DFT results

- indium arsenate (InAsO4) (No. 65): DFT-HSE06 volume 11 Å³/atom
- ordered BeHg0.5Zn0.5Te2 (No. 156): r2SCAN+D3(BJ) volume 27 Å³/atom